{"formula": "amorphous indium gallium zinc oxide with an atomic ratio of In:Ga:Zn = 5:1:3", "case": "In atom (bonded to 5 O at 2.05 to 2.33 Å), pristine structure from quench run 3", "xc": "HSE06 on r2SCAN geometries", "remark": "such values missed their lab check, which had only other elements; a learned potential made the glass", "¹¹⁵In C_Q [MHz]": -324}
{"formula": "amorphous InGaO_x (In/Ga = 1/1)", "case": "In atom (with a share of the trapped electrons; neighbours O at 2.14, 2.16, 2.30, 2.31 and 2.38 Å; nearest metal In at 3.02 Å; 3.11 Å from the defect) at interstitial H (charge -1; as a hydroxyl; nearest metals Ga at 2.4 Å, Ga at 2.4 Å, Ga at 2.6 Å, In at 2.9 Å and In at 3.1 Å)", "xc": "HSE06 on r2SCAN geometries", "remark": "such values missed their lab check, which had only other elements; a learned potential made the glass; it may ionize in a larger cell; metals trap two of the electrons, and in HSE06 such forms are almost never as stable as charge +1; includes a lasting rearrangement of the glass", "¹¹⁵In C_Q [MHz]": -241, "η_Q": 0.55}